DFT results

[r2SCAN] LaPt₄ZnGa₂ (R3̄m): formation energy per atom = -0.9 eV atom⁻¹
[PET-MAD-S 1.6 (machine-learned potential)] Ag₆HgGa (P4/mmm): atomic volume = 18 A^3/atom
[rSCAN] B2 cobalt monosilicide, ε_[001] = -1.6%, uniaxial: net spin moment = 0.5 Bohr magnetons per atom
[HSE06] CoIn₆ (P4/mmm), ε_[100] = -1%, uniaxial: atomic volume = 23 A^3/atom
[LDA] InAl₅P₃Sb₃ (P3m1), +1.6% biaxial strain parallel to (0001): calculated band gap = 0.0 eV
[r2SCAN] Na₄Co₇O₁₆ (P2₁): calculated band gap = 0.2 eV
[LDA] Co₉InSn₂ (P3̄m1): net spin moment = 0.9 Bohr magnetons per atom
[r2SCAN] Hf₃Co₂Ni₂Si₅ (Pmm2), at 12 GPa: distance from silicon to the furthest atom in its first coordination sphere = 3.054 Å, relative volume change = -6.136 %
[AM05] NiGeO₃ (R32): net spin moment = 0.4 Bohr magnetons per atom
[HSE06] La₅Cd₂Sn (I4/mcm), -3.6% biaxial strain parallel to (001): calculated band gap = 0.0 eV
[PBEsol] scheelite-type BaMoO4 (I41/a), +3% uniaxial strain along [100] (remark: doubtful): CBM effective mass = 2.32 m_e
[PET-OMAD-S (machine-learned potential)] BaAlGe (P6̄m2): lowest zone-center optical phonon frequency (negative if imaginary) = 43.46 1/cm
[r2SCAN] Ti₄Ni₃ (P6/mmm): bulk modulus = 166 GPa
[r2SCAN+rVV10] MoW₂S₄Se₂ (P3̄m1): atomic volume = 19 A^3/atom
[r2SCAN] MnPd₂Al₄ (R3̄m), (101̄0)-layered antiferromagnetic order (remark: doubtful: it includes the strain energy of another functional's geometry): energy referenced to the solution from a ferromagnetic initial guess = 18.86 meV per Mn atom
[r2SCAN] Cd₂SnS₂Te (I4/mmm): formation energy per atom = -0.4 eV atom⁻¹